DFT results

amorphous SiO$_2$ with 4.1 OH per 100 Å² of surface, reaction Ru(tmm)(CO)3 → Ru(tmm)(CO)2* + CO (Ru(tmm)(CO)3 = tricarbonyl(trimethylenemethane)ruthenium) at a full inhibitor layer of butyltrihydroxysilane (bound by Si(nBu)(OH)3 + H* → SiC4H11O2* + H2O; 2.8 per nm²), A = 1.45 nm², P = 10 Pa
functional: transition-state theory on ωB97M-V//r2SCAN+rVV10
remark: not checked against measurements; from a constrained structure, not a true saddle; one patch of a glass that a learned potential made; the slab has a lower form; with estimated vibrations
log10 of the surface reaction rate constant relative to the adsorbed state, k in s⁻¹, T = 250 °C: -16.0

amorphous Si$_3$N$_4$ film surface with NH$_2$ and NH site densities of 4.3 and 4.3 nm⁻², respectively, reaction N-[C4H8O]* + Ru(EtCp)(dmpd) → N-Ru(EtCp)* + [C4H8O]dmpd* (Ru(EtCp)(dmpd) = (2,4-dimethylpentadienyl)(ethylcyclopentadienyl)ruthenium) at a full inhibitor layer of butanal (bound by butanal → C4H8O*; 0.9 per nm²), A = 1.16 nm², P = 10 Pa
functional: transition-state theory on HSE06-D3(BJ)//r2SCAN+rVV10
remark: not checked against measurements; crowded by its periodic images; from a constrained structure, not a true saddle; its edge-sharing tetrahedra may be unusually reactive; one patch of a glass that a learned potential made; the slab has a lower form; with estimated vibrations
log10 of the surface reaction rate constant relative to the adsorbed state, k in s⁻¹, T = 250 °C: -51.7

clean ruthenium (0001) surface, reaction [C4H9S]* + SiH3(NiPr2) → NiPr2* + [C4H9S]SiH3 (SiH3(NiPr2) = (diisopropylamino)silane) at a full inhibitor layer of butanethiol (bound by BuSH → C4H9S* + ½ H2; 5.7 per nm²), less one molecule per cell,, A = 1.57 nm², P = 10 Pa
functional: transition-state theory on optB88-vdW//r2SCAN+rVV10
remark: not checked against measurements; from a constrained structure, not a true saddle; with estimated vibrations
log10 of the surface reaction rate constant relative to the adsorbed state, k in s⁻¹, T = 250 °C: -23.2

clean tungsten (110) surface, reaction SiMe3(NHSiMe3) → hmds* + H* (by N-H scission; SiMe3(NHSiMe3) = hexamethyldisilazane), A = 1.13 nm², P = 10 Pa
functional: transition-state theory on optB88-vdW//r2SCAN+rVV10
remark: r2SCAN+rVV10 missed its lab check on sticking probabilities; with estimated vibrations
log10 of the surface reaction rate constant relative to the adsorbed state, k in s⁻¹, T = 250 °C: 6.4

monoclinic HfO$_2$(001) after amination to coverages of 3.8 nm⁻² bridging NH$_2$ and 3.8 nm⁻² bridging OH, reaction O-H* + SiMe3(NMe2) → O-SiMe3* + HNMe2 (SiMe3(NMe2) = (dimethylamino)trimethylsilane), A = 1.06 nm², P = 10 Pa
functional: transition-state theory on optB88-vdW//r2SCAN+rVV10
remark: r2SCAN+rVV10 missed its lab check on sticking probabilities; a lower path may exist; the slab has a lower form; with estimated vibrations
log10 of the surface reaction rate constant relative to the adsorbed state, k in s⁻¹, T = 250 °C: -9.1

amorphous Al2O3 with 7.2 F per nm², reaction MoOCl4 → MoOCl3* + Cl*, 1.11 nm² cell, gas at 10 Pa
functional: transition-state theory on ωB97M-V//r2SCAN+rVV10
remark: r2SCAN+rVV10 missed its lab check on sticking probabilities; includes a rearrangement of the surface; one patch of a glass that a learned potential made; the slab has a lower form; with estimated vibrations
log10 of the surface reaction rate constant relative to the adsorbed state, k in s⁻¹, T = 250 °C: 6.6